Calculated properties

According to r2SCAN meta-GGA, La2Pd4Pt2P (I4/mmm) (remark: elastically unstable) has a density of 11 g/cm³. According to r2SCAN meta-GGA, KV5Se8 (Cm) has a nearest neighbours (V–Se) of 2.40 Å and a nearest neighbours (K–Se) of 3.37 Å. At the r2SCAN+rVV10 level, BiO(NO3) (Aem2) shows a mean Bader charge (Bi) of 2.03 e, a mean Bader charge (N) of 0.90 e and a mean Bader charge (O) of -0.73 e. According to HSE06 hybrid DFT, In2AlCrSe6 (C2/c) has a calculated band gap of 1.37 eV. According to r2SCAN+rVV10 shifted to the HSE06 gap, RbAgB2Cl8 (R-3) has an onset of direct absorption at 1 per μm of 6.14 eV, a calculated onset above band gap of 0.39 eV, an onset of direct absorption at 10 per μm of 6.98 eV, a direct absorption at 589 nm of 0.00 per μm and an efficiency of an ideal solar cell 0.5 μm thick by direct absorption of 0.0 %. According to r2SCAN meta-GGA, orthorhombic SrSO4 (Pnma) has a hole mass (along c) of 2.1 m_e, a hole mass (along a) of 27 m_e and a hole mass (along b) of 28 m_e. At the r2SCAN meta-GGA level, tetragonal Ti9ZnGa2 (P4/mmm) shows a states at the Fermi level per eV per atom of its element (Ti 3d) of 1.01, a states at the Fermi level per eV per atom of its element (Zn 3d) of 0.019, a states at the Fermi level per eV per atom of its element (Ga 4s) of 0.011 and a states at the Fermi level per eV per atom of its element (Ga 4p) of 0.16. At the r2SCAN+U+rVV10 shifted to the HSE06 gap level, monoclinic CsSrMnCl6 (C2) shows a refractive index at 589 nm (at 39° from a) of 1.66, a refractive index at 589 nm (at 44° from c) of 1.85 and a refractive index at 589 nm (along b) of 1.87. According to r2SCAN+rVV10, BaSrSb2As2 (Pm) has a mean Bader charge (Ba) of 1.28 e, a mean Bader charge (Sr) of 1.41 e, a mean Bader charge (Sb) of -0.53 e and a mean Bader charge (As) of -0.81 e. At the r2SCAN+rVV10 level, CsK2TaPo4 (I-42m) shows a distance to the next valence band of 0.15 eV. According to r2SCAN meta-GGA, monoclinic Sr2Pd2In (C2/c) has an absorption of a small sphere in water (400 to 700 nm) of 31 μm²/μm³ and an absorption of a small sphere in water (700 to 1350 nm) of 5.2 μm²/μm³. According to r2SCAN+rVV10, monoclinic CrUS4 (P2/m) has a field gradient Vzz (Cr) of -2.11 ×10²¹ V/m², a field gradient's asymmetry (Cr) of 0.60, a quadrupole coupling size (Cr) of 7.66 MHz and a highest NQR line (Cr) of 4.06 MHz.